DFT results

Compound & Symmetry & Case & Method & Result \\
\hline
Ga27As26N & P1, #1 & H interstitial (H_i) & r2SCAN, against HSE06's band edges & donor level below the CBM 0.20 eV; min(E_T − E_V, E_C − E_T) for the deepest defect level 0.20 eV; formation energy of H_i⁺ at the VBM 0.32 eV \\
MoRe2B & Cmcm, #63 & - & phonons alone in PBEsol, at 300 K & 300 K mean free path of conduction electrons 4.7 nm \\
AcAlF6 & R-3 & - & r2SCAN & ρ 6.31 g/cm^3; energy above the lowest-energy combination of other phases -1 meV/atom; cohesion energy 5.77 eV per atom \\
Ga2Nb3O8 & Cm, #8 & - & r2SCAN & magnetization M 0.08 μ_B/atom \\
Sr3Y8AgF32 & Cm & - & r2SCAN0 & enthalpy of formation -4.29 eV per atom \\
Ti3Sn2O8 & R32, #155 & - & r2SCAN & magnetization M 0.00 μ_B/atom \\
Co3Ni5 & P-6m2 & - & r2SCAN & enthalpy of formation 0.01 eV per atom \\
Cs6NbSb3 & P21/m, #11 & - & r2SCAN+rVV10 & cell volume per atom 44.7 Å^3/atom \\